α-aluminum oxide, Re<sub>Al</sub> defect, charge +4, atom: Al with 6 O at 1.76 to 2.20 Å, 2.9 Å from the defect by HSE06 ΔSCF on r2SCAN geometries (remark: such values missed their lab check, which had only other elements) => E<sub>B</sub>(Al 2p) − E<sub>B</sub>(Al 2p, perfect crystal) 2.11 eV
Al<sub>2</sub>O<sub>3</sub> on In<sub>3</sub>GaZn<sub>2</sub>O<sub>8</sub> (both amorphous), Al atom (bonded to 3 O at 1.81 to 1.84 Å and 1 Al at 2.77 Å; 1.5 Å from the defect's centre; 2.0 Å into the amorphous Al2O3 from the interface) at an O vacancy (charge 0; 2.1 Å into the amorphous Al2O3 from the interface) in a stack by HSE06 ΔSCF (remark: atoms' shifts narrowly missed their lab check; one small model of the interface; the frozen core made Al's shifts 12% off in test molecules) => Al 2p core-level shift (CLS) referenced to the same atom in the defect-free cell -0.37 eV